First-principles data

Crystal, Symmetry, Theory, Remark, Formation energy from the elements [eV atom⁻¹]
VMo2SiC4, P3m1, r²SCAN+SOC, -, 0.19
Ti2Mg, I4/mmm, MS0, -, 0.04
Ga2Al2BSb5, R3m, HSE06, -, -0.03
MgAl2Te4, R-3m, PET-MAD-S 1.6+D3(BJ) (machine-learned potential), -, -0.67
Co2Zn2Ge, P-3m1, PBEsol, -, -0.11
Hf2Cu, P4/mmm, MACE-MPA-0 (machine-learned potential), -, -0.09
ordered Mg0.5Cd0.5HOF, Pm, PBEsol+D3(BJ), doubtful: it includes the strain energy of another functional's geometry, -2.00
PtGeSTe, C2/m, BLYP, doubtful: it includes the strain energy of another functional's geometry, 0.05
CdAsS2Br, C2/m, rMS-RPBEl, doubtful: it relaxed to a cell whose proportions differ from the given one's by over 8%, -0.33
MnFeAuC, P2/m, rev-vdW-DF2, doubtful: it includes the strain energy of another functional's geometry, 0.01
ZrAuCu4, F-43m, PET-OMat-S (machine-learned potential), -, -0.28
SrZn2Ag3, P6/mmm, MACE-MPA-0 (machine-learned potential), -, -0.22
Sn2PbSiO8, Imm2, LDA, doubtful: it includes the strain energy of another functional's geometry, -1.97
Li2KInCl6, R-3, PBEsol, -, -1.65
ordered Sc0.5In0.5N, Cm, MS1, -, -0.80
RbLiMgCl4, I4mm, r2SCAN, -, -2.04